Relaxed structures from a DFT study of these cases:
- P on Si's site with added H near the interface of nitrided SiO2 on the polar faces of 4H-SiC
- P on Si's site near the interface of nitrided SiO2 on the polar faces of 4H-SiC

They can include metastable forms and reference structures, such as a clean host or a free molecule. Learned potentials proposed many of the starting structures, and made any amorphous part.

A periodic cell (C83H4N13O62PSi121, charge +2), relaxed in r2SCAN:
284
Lattice="11.0972 0 0 -0.4268 11.089 0 -0.4669 -0.38 26.8402" pbc="T T T"
C 7.982 0.701 0.53
C 2.025 2.061 0.719
C 6.343 6.517 0.737
C 3.283 7.291 0.675
C 0.203 7.948 0.679
C 10.12 2.939 0.782
N 5.406 9.567 0.85
N 4.996 1.384 0.938
C 1.21 5.06 0.853
N 8.372 8.786 0.885
N 2.445 10.248 0.933
N 10.534 10.969 0.884
N 7.094 3.609 0.964
N 4.188 4.273 0.994
N 9.247 5.824 1.01
Si 7.104 10.009 1.234
Si 1.564 0.317 1.325
Si 9.721 1.136 1.286
Si 6.691 1.9 1.322
Si 3.753 2.587 1.341
Si 5.027 7.853 1.252
Si 1.988 8.548 1.318
Si 10.042 9.286 1.282
Si 4.137 10.746 1.329
Si 0.749 3.333 1.395
Si 8.778 4.137 1.417
Si 5.848 4.785 1.408
Si 2.937 5.526 1.398
Si 8.047 7.077 1.394
Si -0.163 6.252 1.456
C 1.558 0.369 3.222
C 9.683 1.131 3.204
C 6.725 1.847 3.217
C 4.995 7.772 3.184
C 1.988 8.502 3.228
C 10.122 9.239 3.208
C 7.127 10.028 3.176
C 4.15 10.716 3.221
C 3.713 2.593 3.348
C 0.724 3.334 3.268
C 8.828 4.088 3.297
C 5.865 4.847 3.279
C 2.88 5.587 3.269
C -0.122 6.287 3.318
C 7.981 7.061 3.276
Si 3.265 0.789 3.819
Si 5.506 3.114 3.834
Si 2.394 3.889 3.843
Si 8.834 10.485 3.837
Si 6.28 0.135 3.861
Si 0.291 1.602 3.862
Si 8.416 2.351 3.881
Si 10.537 4.565 3.918
Si 7.564 5.338 3.916
Si 4.585 6.07 3.888
Si 1.583 6.799 3.903
Si 9.688 7.54 3.902
Si 6.699 8.298 3.851
Si 3.711 8.994 3.852
Si 0.712 9.734 3.867
C 3.277 0.826 5.727
Si 3.721 2.587 5.68
C 5.465 3.103 5.737
C 2.419 3.862 5.742
C 6.272 0.138 5.771
C 0.295 1.607 5.766
C 8.405 2.349 5.782
C 10.553 4.561 5.813
C 7.553 5.322 5.805
C 4.579 6.064 5.784
C 1.59 6.793 5.801
C 9.691 7.535 5.795
C 6.694 8.282 5.766
C 3.712 9.005 5.769
C 0.726 9.747 5.783
C 8.834 10.479 5.751
Si 1.571 0.385 6.382
Si 9.679 1.106 6.389
Si 6.703 1.848 6.412
Si 0.735 3.32 6.391
Si 8.829 4.081 6.409
Si 5.844 4.834 6.421
Si 2.885 5.576 6.413
Si -0.126 6.304 6.414
Si 7.979 7.051 6.419
Si 4.997 7.787 6.415
Si 2.009 8.519 6.423
Si 10.113 9.259 6.411
Si 7.128 9.995 6.402
Si 4.152 10.723 6.407
H 3.695 2.736 7.457
C 1.6 0.433 8.3
C 9.681 1.106 8.273
C 6.682 1.872 8.305
C 0.782 3.296 8.305
C 8.834 4.087 8.283
C 5.832 4.809 8.314
C 2.879 5.566 8.298
C -0.129 6.299 8.292
C 7.982 7.045 8.313
C 4.99 7.78 8.31
C 2 8.531 8.323
C 10.127 9.269 8.307
C 7.123 9.998 8.299
C 4.135 10.736 8.308
C 3.67 2.602 8.529
Si 7.974 0.629 8.943
P 1.998 2.078 8.943
Si 10.077 2.827 8.886
Si 1.176 5.111 8.916
Si 9.267 5.807 8.947
Si -0.138 -0.099 8.955
Si 5.013 1.337 8.997
Si 7.128 3.595 8.953
Si 4.143 4.384 9.035
Si 6.271 6.551 8.955
Si 3.287 7.296 8.969
Si 0.291 8.024 8.965
Si 8.409 8.777 8.95
Si 5.422 9.494 8.955
Si 2.442 10.24 8.978
C 2.018 2.081 10.727
C 10.078 2.842 10.726
C -0.116 -0.091 10.849
C 7.982 0.641 10.837
C 7.131 3.604 10.843
C 1.165 5.117 10.768
C 9.269 5.807 10.844
C 6.272 6.551 10.848
C 8.41 8.786 10.84
C 4.992 1.366 10.868
C 4.147 4.354 10.909
C 3.275 7.279 10.872
C 0.276 8.025 10.868
C 5.409 9.491 10.853
C 2.421 10.242 10.877
Si 0.705 3.363 11.18
Si 1.574 0.382 11.532
Si 9.701 1.149 11.461
Si 6.704 1.88 11.474
Si 3.715 2.615 11.495
Si 8.857 4.075 11.462
Si 5.873 4.837 11.518
Si 2.839 5.56 11.536
Si -0.128 6.288 11.514
Si 7.987 7.055 11.456
Si 4.984 7.758 11.514
Si 1.979 8.501 11.51
Si 10.111 9.282 11.497
Si 7.115 10.005 11.474
Si 4.141 10.725 11.498
C 0.741 3.326 12.895
C 6.684 1.891 13.332
C 7.996 7.065 13.315
C 9.723 1.177 13.35
C 3.68 2.614 13.385
C 8.901 4.056 13.373
C 5.907 4.84 13.418
C 4.966 7.729 13.429
C 1.966 8.493 13.385
C 10.11 9.319 13.398
C 7.107 10.015 13.355
C 4.136 10.716 13.375
C 1.59 0.424 13.5
C 2.821 5.513 13.456
C -0.129 6.259 13.458
Si 0.354 1.842 13.923
Si 2.211 3.744 13.92
Si -0.375 4.389 13.924
Si 6.255 0.166 13.977
Si 3.334 0.89 14.032
Si 8.405 2.365 13.954
Si 5.425 3.136 14.019
Si 7.665 5.34 13.953
Si 9.672 7.591 13.982
Si 6.697 8.27 13.994
Si 3.681 8.987 13.955
Si 8.8 10.558 13.968
Si 4.552 5.973 14.086
Si 1.563 6.744 14.115
Si 0.714 9.745 14.094
C 0.732 3.302 15.215
H 6.706 8.265 15.473
O 3.635 0.977 15.65
O 8.392 2.197 15.588
O 7.959 5.461 15.559
O 3.484 8.953 15.572
O 8.55 10.747 15.597
N 6.299 0.419 15.712
O 4.55 5.691 15.718
N 9.5 7.79 15.686
N 5.367 3.112 15.769
N 0.734 9.441 15.833
N 1.635 6.811 15.88
Si 7.923 0.761 16.226
Si 5.053 1.473 16.324
H 0.714 3.277 16.303
Si 2.134 8.452 16.326
Si 8.991 6.332 16.459
O 10.367 5.457 16.701
Si -0.628 8.792 16.723
Si 5.012 4.507 16.762
Si 0.615 6.267 17.201
O 6.135 5.179 17.724
O 0.03 7.698 17.737
O 7.915 0.875 17.799
O 3.911 3.943 17.847
O 8.23 6.783 17.776
O 2.594 8.434 17.846
O 9.751 9.708 17.84
O 4.904 1.531 17.935
Si 6.878 6.356 18.547
O 1.168 5.665 18.617
O 5.956 7.68 18.7
O 0.288 0.657 18.838
Si 3.994 2.606 18.78
O 2.516 2.002 18.992
Si 10.012 10.482 19.235
Si 7.621 0.391 19.308
O 6.031 10.344 19.346
Si 2.473 8.863 19.388
O 2.082 10.431 19.394
Si 1.725 0.748 19.59
O 9.008 -0.229 19.815
Si 5.539 8.838 19.758
O 7.44 5.812 19.951
Si 0.69 6.379 20.04
O 3.951 8.779 20.019
O 10.15 6.22 20.123
O 1.435 7.84 20.111
O 7.409 1.744 20.16
O 4.634 2.837 20.235
O -0.374 9.805 20.564
Si 8.814 5.527 20.762
O 8.937 3.901 20.884
O 1.413 0.864 21.191
O 6.235 8.438 21.155
Si 7.928 2.718 21.359
O 1.204 5.642 21.395
Si 5.138 2.63 21.752
Si 0.209 10.665 21.834
O 6.559 3.389 21.933
O 5.429 1.079 22.152
O 8.585 6.159 22.225
O 7.575 10.438 22.164
O 8.666 1.841 22.511
Si 6.597 9.209 22.51
O 10.525 0.024 22.785
O 3.997 3.133 22.769
O 1.261 9.896 22.804
Si 8.972 0.325 22.995
Si 1.305 5.784 22.994
O 5.293 9.807 23.251
O 2.365 6.924 23.435
Si 5.268 0.239 23.522
Si 7.73 6.627 23.487
O 7.334 8.18 23.473
O 1.836 4.382 23.574
O 6.394 5.721 23.654
O -0.086 6.139 23.731
O 3.71 0.235 23.876
Si 3.195 3.673 24.047
Si 2.035 10.357 24.154
O 8.627 0.011 24.57
O 4.593 7.326 24.734
O 6.127 0.867 24.776
O 4.206 4.687 24.809
Si 5.305 5.869 24.822
O 8.632 6.538 24.811
Si 2.994 7.531 24.781
O 2.573 9.064 24.942
O 1.509 0.13 25.138
O 2.662 2.545 25.089
Si 10.124 6.058 25.075
O -0.05 2.164 25.211
O 8.258 2.374 25.341
Si 7.595 0.868 25.483
O 9.982 4.476 25.46
Si 1.431 1.658 25.662
Si 9.727 2.917 25.794
O 2.505 6.706 26.11
O -0.291 7.143 26.119
O 6.158 5.861 26.198
H 0.779 4.693 26.602

A periodic cell (C83H4N13O62PSi121, charge +2), relaxed in r2SCAN:
284
Lattice="11.0972 0 0 -0.4268 11.089 0 -0.4669 -0.38 26.8402" pbc="T T T"
C 7.984 0.705 0.543
C 2.026 2.062 0.718
C 6.343 6.514 0.748
C 3.284 7.291 0.689
C 0.205 7.949 0.68
C 10.133 2.942 0.803
N 5.001 1.384 0.935
C 1.217 5.059 0.872
N 8.373 8.788 0.888
N 5.405 9.572 0.862
N 2.448 10.253 0.943
N 10.541 10.972 0.899
N 7.095 3.608 0.979
N 4.192 4.285 0.984
N 9.249 5.823 1.013
Si 7.104 10.013 1.239
Si 1.574 0.325 1.343
Si 9.725 1.137 1.295
Si 6.683 1.903 1.342
Si 5.029 7.856 1.255
Si 1.99 8.555 1.317
Si 10.045 9.289 1.284
Si 4.138 10.759 1.346
Si 3.753 2.591 1.35
Si 0.767 3.332 1.421
Si 8.778 4.136 1.423
Si 5.845 4.779 1.427
Si 2.946 5.519 1.414
Si 8.048 7.078 1.393
Si -0.161 6.251 1.455
C 1.575 0.378 3.246
C 9.681 1.133 3.211
C 6.708 1.856 3.244
C 4.995 7.777 3.186
C 1.99 8.503 3.226
C 10.124 9.239 3.21
C 7.127 10.029 3.181
C 4.142 10.733 3.243
C 3.708 2.597 3.28
C 0.754 3.338 3.317
C 8.832 4.087 3.302
C 5.857 4.826 3.305
C 2.884 5.572 3.305
C -0.122 6.287 3.319
C 7.979 7.057 3.278
Si 6.701 8.3 3.847
Si 3.711 9.005 3.848
Si 8.834 10.485 3.836
Si 6.277 0.138 3.868
Si 3.284 0.858 3.871
Si 0.293 1.595 3.868
Si 8.405 2.351 3.882
Si 5.432 3.088 3.891
Si 2.462 3.848 3.876
Si 10.541 4.564 3.917
Si 7.559 5.33 3.915
Si 4.596 6.073 3.881
Si 1.582 6.8 3.885
Si 9.686 7.54 3.898
Si 0.717 9.74 3.863
C 6.274 0.132 5.778
C 3.287 0.836 5.775
C 0.281 1.581 5.768
C 8.408 2.346 5.783
C 5.428 3.085 5.795
C 2.427 3.781 5.837
C 10.542 4.564 5.81
C 7.552 5.319 5.803
C 4.598 6.071 5.779
C 1.57 6.813 5.785
C 9.687 7.532 5.793
C 6.699 8.28 5.764
C 3.712 8.995 5.767
C 0.72 9.742 5.779
C 8.83 10.47 5.751
Si 1.574 0.369 6.382
Si 9.668 1.091 6.389
Si 6.711 1.846 6.414
Si 3.767 2.508 6.384
Si 0.659 3.283 6.386
Si 8.819 4.078 6.407
Si 5.855 4.817 6.423
Si 2.912 5.736 6.401
Si -0.14 6.303 6.413
Si 7.977 7.047 6.416
Si 5.011 7.8 6.415
Si 2.005 8.539 6.419
Si 10.11 9.254 6.409
Si 7.128 9.993 6.402
Si 4.151 10.707 6.406
H 2.569 4.084 6.896
C 1.595 0.42 8.294
C 9.68 1.099 8.272
C 6.692 1.863 8.305
C 3.675 2.579 8.293
C 0.773 3.291 8.292
C 8.835 4.083 8.279
C 5.844 4.811 8.307
C 2.879 5.577 8.276
C -0.132 6.3 8.286
C 7.982 7.042 8.31
C 4.994 7.778 8.307
C 2 8.527 8.318
C 10.127 9.265 8.304
C 7.126 9.992 8.299
C 4.14 10.722 8.306
Si 7.974 0.622 8.944
P 2.028 2.072 8.888
Si 10.073 2.818 8.885
Si 7.132 3.587 8.946
Si 1.166 5.112 8.904
Si 9.264 5.803 8.943
Si 8.411 8.772 8.948
Si -0.137 -0.103 8.951
Si 5.002 1.344 8.956
Si 4.149 4.343 8.963
Si 6.274 6.548 8.953
Si 3.294 7.305 8.971
Si 0.29 8.024 8.961
Si 5.427 9.492 8.955
Si 2.445 10.237 8.971
C 2.033 2.082 10.682
C 10.079 2.835 10.721
C 1.166 5.112 10.75
C -0.114 -0.095 10.843
C 7.984 0.634 10.835
C 4.987 1.366 10.835
C 7.135 3.598 10.833
C 9.271 5.801 10.838
C 6.273 6.546 10.841
C 8.413 8.781 10.836
C 5.412 9.486 10.849
C 4.143 4.334 10.852
C 3.278 7.274 10.865
C 0.278 8.021 10.861
C 2.423 10.235 10.867
Si 0.713 3.352 11.154
Si 1.581 0.381 11.51
Si 9.702 1.143 11.457
Si 6.701 1.874 11.457
Si 3.716 2.608 11.464
Si 8.859 4.068 11.454
Si 5.869 4.827 11.493
Si 2.844 5.547 11.508
Si -0.126 6.284 11.504
Si 7.989 7.05 11.451
Si 4.988 7.753 11.509
Si 1.981 8.496 11.502
Si 10.113 9.278 11.492
Si 7.118 9.998 11.472
Si 4.143 10.724 11.48
C 0.747 3.316 12.871
C 9.725 1.171 13.344
C 6.683 1.884 13.316
C 7.998 7.059 13.308
C 3.683 2.608 13.358
C 8.903 4.048 13.363
C 5.904 4.832 13.396
C 2.826 5.504 13.431
C -0.125 6.251 13.446
C 4.968 7.724 13.422
C 1.969 8.487 13.375
C 10.112 9.313 13.392
C 7.109 10.009 13.351
C 4.138 10.713 13.358
C 1.594 0.42 13.481
Si 0.358 1.836 13.906
Si 8.404 2.358 13.944
Si 2.216 3.736 13.897
Si -0.369 4.381 13.906
Si 7.665 5.333 13.94
Si 3.684 8.984 13.944
Si 6.256 0.161 13.966
Si 3.336 0.887 14.012
Si 5.423 3.129 14.002
Si 9.675 7.584 13.975
Si 6.699 8.263 13.989
Si 8.802 10.552 13.964
Si 4.553 5.965 14.071
Si 1.568 6.736 14.101
Si 0.718 9.74 14.083
C 0.74 3.297 15.193
O 7.958 5.455 15.547
H 6.707 8.256 15.468
O 3.634 0.976 15.63
O 8.387 2.191 15.577
O 3.485 8.951 15.561
O 8.55 10.742 15.592
N 6.298 0.414 15.701
O 4.548 5.682 15.702
N 9.501 7.783 15.677
N 5.365 3.108 15.752
N 0.737 9.434 15.822
N 1.639 6.802 15.867
Si 7.92 0.756 16.219
Si 5.051 1.469 16.31
H 0.722 3.274 16.282
Si 2.136 8.445 16.315
Si 8.991 6.323 16.449
O 10.369 5.449 16.688
Si -0.625 8.786 16.714
Si 5.011 4.502 16.751
Si 0.618 6.258 17.191
O 6.132 5.178 17.712
O 0.035 7.689 17.724
O 7.91 0.871 17.792
O 3.914 3.935 17.838
O 8.23 6.774 17.766
O 2.598 8.426 17.835
O 9.76 9.7 17.835
O 4.901 1.524 17.919
Si 6.878 6.351 18.54
O 1.165 5.657 18.61
O 5.96 7.677 18.699
O 0.283 0.653 18.839
Si 3.993 2.597 18.771
O 2.513 1.994 18.979
Si 10.012 10.474 19.234
Si 7.619 0.383 19.302
O 6.024 10.341 19.339
Si 2.472 8.856 19.378
O 2.078 10.423 19.379
Si 1.724 0.741 19.584
O 9.002 -0.247 19.804
Si 5.537 8.835 19.756
O 7.44 5.803 19.943
Si 0.688 6.372 20.034
O 3.949 8.771 20.011
O 10.148 6.21 20.119
O 1.431 7.834 20.098
O 7.412 1.734 20.158
O 4.632 2.818 20.227
O -0.375 9.803 20.567
Si 8.811 5.518 20.759
O 8.933 3.892 20.88
O 1.422 0.858 21.186
O 6.233 8.442 21.155
Si 7.923 2.711 21.358
O 1.204 5.643 21.392
Si 5.132 2.618 21.749
Si 0.211 10.665 21.836
O 6.551 3.382 21.925
O 5.427 1.07 22.156
O 8.578 6.146 22.222
O 7.587 10.432 22.17
O 8.659 1.839 22.516
Si 6.604 9.206 22.513
O 10.529 0.033 22.785
O 3.987 3.121 22.76
O 1.262 9.894 22.807
Si 8.975 0.326 23.002
Si 1.304 5.776 22.993
O 5.306 9.805 23.263
O 2.368 6.909 23.444
Si 5.273 0.234 23.531
Si 7.729 6.616 23.489
O 7.34 8.17 23.469
O 1.828 4.369 23.565
O 6.391 5.715 23.662
O -0.087 6.135 23.73
O 3.716 0.22 23.888
Si 3.188 3.662 24.041
Si 2.034 10.348 24.162
O 8.629 0.018 24.578
O 4.592 7.318 24.749
O 6.133 0.872 24.779
O 4.199 4.68 24.796
Si 5.3 5.858 24.829
O 8.632 6.524 24.812
Si 2.991 7.518 24.793
O 2.561 9.049 24.949
O 1.507 0.123 25.141
O 2.656 2.536 25.084
Si 10.127 6.054 25.078
O -0.054 2.155 25.212
O 8.264 2.379 25.364
Si 7.597 0.872 25.495
O 9.997 4.474 25.474
Si 1.427 1.651 25.667
Si 9.737 2.916 25.81
O 2.506 6.692 26.124
O -0.291 7.144 26.12
O 6.146 5.837 26.21
H 0.791 4.68 26.621

A periodic cell (C83H4N13O62PSi121, charge +2), relaxed in r2SCAN:
284
Lattice="11.0972 0 0 -0.4268 11.089 0 -0.4669 -0.38 26.8402" pbc="T T T"
C 7.979 0.699 0.533
C 2.019 2.059 0.719
C 6.34 6.51 0.747
C 3.283 7.287 0.677
C 0.207 7.95 0.669
C 10.13 2.938 0.801
N 5.003 1.371 0.91
C 1.211 5.049 0.878
N 8.372 8.784 0.886
N 5.404 9.563 0.861
N 2.451 10.243 0.93
N 10.539 10.967 0.887
N 7.084 3.603 0.962
N 4.189 4.282 0.966
N 9.244 5.822 1.002
Si 7.1 10.006 1.238
Si 1.577 0.311 1.325
Si 9.716 1.127 1.275
Si 6.677 1.896 1.332
Si 3.761 2.582 1.329
Si 5.026 7.849 1.259
Si 1.992 8.547 1.315
Si 10.043 9.285 1.279
Si 4.139 10.751 1.341
Si 0.758 3.324 1.426
Si 8.761 4.135 1.4
Si 5.837 4.776 1.422
Si 2.948 5.521 1.396
Si -0.165 6.257 1.436
Si 8.043 7.076 1.393
C 1.583 0.359 3.223
C 9.662 1.12 3.186
C 6.704 1.852 3.236
C 3.723 2.58 3.235
C 4.992 7.772 3.189
C 1.991 8.495 3.224
C 10.123 9.24 3.208
C 7.122 10.023 3.179
C 4.139 10.729 3.239
C 8.804 4.085 3.275
C 5.847 4.823 3.3
C 2.887 5.579 3.271
C -0.123 6.305 3.294
C 7.977 7.055 3.277
C 0.736 3.331 3.367
Si 0.272 1.523 3.813
Si 2.522 3.85 3.844
Si 8.825 10.474 3.835
Si 6.273 0.134 3.869
Si 3.288 0.86 3.869
Si 8.396 2.347 3.872
Si 5.429 3.084 3.892
Si 10.481 4.616 3.856
Si 7.542 5.331 3.914
Si 4.587 6.069 3.896
Si 1.59 6.791 3.893
Si 9.682 7.546 3.9
Si 6.695 8.295 3.853
Si 3.711 9.002 3.853
Si 0.721 9.729 3.866
C 0.281 1.56 5.718
Si 0.717 3.325 5.705
C 2.473 3.843 5.743
C 6.274 0.133 5.777
C 3.288 0.87 5.776
C 8.406 2.347 5.774
C 5.417 3.087 5.798
C 10.517 4.591 5.752
C 7.554 5.317 5.803
C 4.575 6.059 5.792
C 1.587 6.791 5.792
C 9.694 7.532 5.796
C 6.696 8.276 5.768
C 3.712 9.001 5.769
C 0.729 9.745 5.784
C 8.833 10.476 5.751
Si 1.592 0.379 6.384
Si 9.67 1.103 6.386
Si 6.699 1.851 6.413
Si 3.714 2.583 6.395
Si 8.821 4.072 6.402
Si 5.846 4.821 6.422
Si 2.872 5.577 6.412
Si -0.118 6.308 6.412
Si 7.98 7.045 6.419
Si 4.997 7.782 6.416
Si 2.013 8.517 6.421
Si 10.117 9.258 6.412
Si 7.126 9.991 6.404
Si 4.146 10.72 6.407
H 1.031 3.4 7.448
C 1.602 0.43 8.305
C 9.694 1.104 8.268
C 6.699 1.864 8.305
C 3.672 2.585 8.312
C 8.851 4.082 8.276
C 5.846 4.808 8.313
C 2.878 5.561 8.298
C -0.119 6.285 8.293
C 7.99 7.039 8.314
C 4.998 7.775 8.31
C 2.006 8.521 8.322
C 10.134 9.265 8.308
C 7.132 9.992 8.3
C 4.144 10.724 8.309
C 0.804 3.296 8.504
Si 7.982 0.622 8.943
Si 10.076 2.817 8.901
Si 7.137 3.589 8.947
Si 9.275 5.802 8.949
Si -0.127 -0.103 8.959
Si 5.007 1.347 8.957
P 2.066 2.055 8.96
Si 4.144 4.342 8.975
Si 1.194 5.137 8.974
Si 6.277 6.545 8.956
Si 3.299 7.289 8.969
Si 0.298 8.021 8.966
Si 8.417 8.771 8.951
Si 5.43 9.489 8.956
Si 2.452 10.23 8.975
C 2.052 2.069 10.739
C 10.089 2.836 10.739
C 7.996 0.634 10.837
C 4.998 1.367 10.841
C 7.146 3.599 10.837
C 1.176 5.127 10.807
C 9.28 5.801 10.847
C 6.281 6.546 10.847
C 8.42 8.78 10.84
C -0.104 -0.093 10.853
C 4.151 4.332 10.872
C 3.288 7.272 10.872
C 0.284 8.02 10.87
C 5.421 9.486 10.852
C 2.43 10.232 10.874
Si 0.724 3.355 11.185
Si 1.591 0.372 11.537
Si 9.711 1.143 11.468
Si 6.712 1.875 11.461
Si 3.735 2.608 11.493
Si 8.867 4.07 11.467
Si 5.877 4.827 11.501
Si 2.859 5.551 11.535
Si -0.122 6.289 11.531
Si 7.995 7.049 11.457
Si 4.995 7.754 11.514
Si 1.99 8.492 11.509
Si 10.12 9.278 11.499
Si 7.126 9.999 11.474
Si 4.151 10.723 11.486
C 0.754 3.315 12.9
C 6.692 1.885 13.323
C 8.005 7.059 13.316
C 9.733 1.169 13.356
C 3.695 2.608 13.383
C 8.911 4.05 13.376
C 5.914 4.833 13.407
C 4.976 7.724 13.428
C 1.976 8.485 13.384
C 10.119 9.313 13.4
C 7.117 10.01 13.355
C 4.146 10.712 13.366
C 1.602 0.415 13.502
C 2.837 5.504 13.456
C -0.121 6.254 13.469
Si 0.365 1.833 13.928
Si 2.226 3.736 13.921
Si -0.364 4.381 13.929
Si 7.672 5.334 13.95
Si 6.264 0.161 13.971
Si 3.346 0.884 14.029
Si 8.413 2.358 13.953
Si 5.436 3.13 14.015
Si 9.68 7.586 13.988
Si 6.707 8.265 13.994
Si 3.691 8.983 13.951
Si 8.809 10.551 13.972
Si 4.565 5.966 14.084
Si 1.576 6.737 14.115
Si 0.724 9.737 14.096
C 0.746 3.294 15.219
H 6.715 8.26 15.473
O 3.645 0.972 15.646
O 8.396 2.191 15.586
O 7.961 5.458 15.558
O 3.491 8.952 15.569
O 8.558 10.74 15.6
N 6.307 0.413 15.707
O 4.568 5.686 15.716
N 9.503 7.787 15.69
N 5.38 3.107 15.765
N 0.742 9.433 15.834
N 1.647 6.804 15.881
Si 7.929 0.754 16.226
Si 5.063 1.468 16.321
H 0.728 3.272 16.307
Si 2.143 8.447 16.326
Si 8.995 6.326 16.459
O 10.374 5.452 16.696
Si -0.62 8.786 16.725
Si 5.023 4.501 16.761
Si 0.622 6.26 17.199
O 6.141 5.171 17.728
O 0.039 7.69 17.736
O 7.917 0.87 17.799
O 3.918 3.936 17.841
O 8.237 6.774 17.778
O 2.604 8.431 17.846
O 9.759 9.7 17.844
O 4.912 1.525 17.931
O 1.172 5.657 18.616
Si 6.884 6.351 18.55
O 5.964 7.675 18.704
O 0.292 0.651 18.84
Si 3.999 2.6 18.776
O 2.521 1.994 18.985
Si 10.017 10.477 19.239
Si 7.625 0.386 19.309
O 6.035 10.339 19.347
Si 2.479 8.858 19.389
O 2.087 10.425 19.395
Si 1.73 0.743 19.59
O 9.011 -0.235 19.816
Si 5.544 8.833 19.762
O 7.444 5.807 19.955
Si 0.695 6.372 20.038
O 3.956 8.772 20.022
O 10.155 6.212 20.127
O 1.438 7.834 20.108
O 7.413 1.738 20.162
O 4.636 2.831 20.232
O -0.37 9.803 20.57
Si 8.817 5.521 20.766
O 8.937 3.895 20.889
O 1.421 0.862 21.191
O 6.24 8.437 21.16
Si 7.927 2.714 21.363
O 1.213 5.636 21.391
Si 5.135 2.622 21.751
Si 0.214 10.666 21.838
O 6.555 3.382 21.934
O 5.427 1.07 22.148
O 8.584 6.153 22.228
O 7.587 10.431 22.174
O 8.662 1.839 22.519
Si 6.604 9.205 22.516
O 10.531 0.032 22.789
O 3.99 3.118 22.767
O 1.264 9.896 22.808
Si 8.977 0.326 23.003
Si 1.309 5.777 22.99
O 5.301 9.805 23.258
O 2.368 6.915 23.436
Si 5.271 0.236 23.523
Si 7.73 6.619 23.492
O 7.336 8.172 23.479
O 1.833 4.372 23.571
O 6.396 5.712 23.663
O -0.085 6.134 23.722
O 3.715 0.229 23.883
Si 3.192 3.663 24.045
Si 2.038 10.351 24.16
O 8.633 0.019 24.579
O 4.596 7.318 24.739
O 6.134 0.875 24.769
O 4.204 4.679 24.799
Si 5.303 5.858 24.828
O 8.634 6.525 24.814
Si 2.996 7.523 24.783
O 2.573 9.055 24.943
O 1.51 0.123 25.144
O 2.654 2.539 25.089
Si 10.131 6.054 25.07
O -0.057 2.154 25.205
O 8.263 2.379 25.366
Si 7.594 0.871 25.489
O 10 4.474 25.47
Si 1.423 1.652 25.664
Si 9.737 2.916 25.804
O 2.506 6.697 26.111
O -0.284 7.145 26.108
O 6.148 5.842 26.209
H 0.775 4.639 26.626
